DFT results

Mg2HgZn2Te5 in R3m / LDA / V/N: 30.5 Å3/atom
tetragonal CuPN$_2$ in I$\bar{4}$2d, #122 / PBEsol / V/N: 9.5 Å3/atom
rhombohedral CsMgN$_3$O$_6$ in R3, #146 / r²SCAN-L / V/N: 13.4 Å3/atom
orthorhombic Pt$_6$ZnGa in Cmmm, #65 / PBEsol / V/N: 14.8 Å3/atom
rhombohedral Ti$_2$Os$_3$P$_2$ in R3m, #160 / r²SCAN0+SOC / V/N: 14.2 Å3/atom
Fe3GaAl2 in P4/mmm, -2.4% biaxial strain in the (001) plane / AM05 / V/N: 11.3 Å3/atom
Ga6N5As in P31m / r²SCAN / V/N: 12.9 Å3/atom
CaIn2Se4 in I422 / r²SCAN+D3(BJ) / V/N: 27.2 Å3/atom
tetragonal LiBS$_2$ in I$\bar{4}$2d, #122 / vdW-DF2 / V/N: 15.4 Å3/atom
tetragonal GeSi$_2$ in I$\bar{4}$m2, #119, uniaxial strain ∥ [001]: +1.2% / LDA / V/N: 20.6 Å3/atom
Pd3Sn4 in C2/m / MACE-MPA-0 (machine-learned potential) / V/N: 21.2 Å3/atom
CdTlCl in P4/nmm / r²SCAN / V/N: 29.7 Å3/atom